MnPt2Al4 in R-3m was studied in DFT (r2SCAN) (remark: metallic, and in good metals electrons carry most of the heat), where its K/G equals 2.05, its P-wave velocity V_P equals 5.39 km s⁻¹, its v_t equals 2.93 km s⁻¹, its average elastic wave velocity v_m equals 3.27 km s⁻¹, its Debye temperature (Θ_D) equals 391 K and its κ_L,min equals 1.0 W/m·K. KWF6 in Immm was studied in hybrid DFT (HSE06), where its computed minimum vertical gap between the valence and conduction bands equals 2.05 eV. Within r2SCAN shifted to the HSE06 gap, rhombohedral RbSn₂(PO₄)₃ in R3̄, No. 148 is found to have a n(E ⊥ c) at 589 nm of 1.65 and a refractive index along the c axis at 589 nm of 1.66. Within r2SCAN+rVV10, tetragonal BaFeP in P4/nmm, No. 129 is found to have a stiffness matrix element C11 of 87.0 GPa, a stiffness matrix element C12 of 6.0 GPa, a stiffness matrix element C13 of 17.6 GPa, a stiffness matrix element C33 of 42.3 GPa, a stiffness matrix element C44 of 5.7 GPa and a stiffness matrix element C66 of 41.9 GPa. Within DFT (r2SCAN), tetragonal La₅ScAg₄ in P4/mmm, No. 123 is found to have a bulk modulus B of 50 GPa. Within DFT (r2SCAN), hexagonal La₅Pb₃I in P6₃/mcm, No. 193 is found to have a zz component of the Pb electric-field-gradient tensor in its principal axis system of 18.2 ×10²¹ V/m², an asymmetry parameter η of the Pb EFG tensor of 0.07, a zz component of the I electric-field-gradient tensor in its principal axis system of -6.64 ×10²¹ V/m², an asymmetry parameter η of the I EFG tensor of 0.00, a modulus of the iodine nuclear quadrupole coupling e²Qq/h of 110 MHz and a highest nuclear quadrupole resonance frequency of iodine of 33.1 MHz. Within DFT (r2SCAN), monoclinic KLiMgO₂ in C2/m, No. 12 is found to have an atomic volume of 12.9 Å^3/atom. triclinic Bi₃O₂(PO₄)₂ in P1̄, No. 2 was studied in DFT (r2SCAN), where its oxygen 2p occupation number per atom equals 5.0 and its barycentre of the filled part of the O 2p band referenced to the Fermi energy equals -2.67 eV. orthorhombic GdBiF₆ in Amm2, No. 38 was studied in DFT (r2SCAN), where its magnitude of the Gd spin magnetic moment with spin-orbit coupling equals 6.86 μ_B and its spin contribution to the total magnetic moment with SOC equals 6.97 μB per formula unit. Within DFT (r2SCAN), orthorhombic TaMo₂ in Cmcm, No. 63 is found to have a ΔE_f of -0.17 eV atom⁻¹. Ba2NCl in R3m was studied in hybrid DFT (HSE06), where its computed band-gap energy equals 2.28 eV. Within r2SCAN+rVV10 shifted to the HSE06 gap, trigonal Ac₂SiCl₂ in P3̄m1, No. 164 is found to have a n(E ⊥ c) at 589 nm of 2.59 and a refractive index along the c axis at 589 nm of 3.30.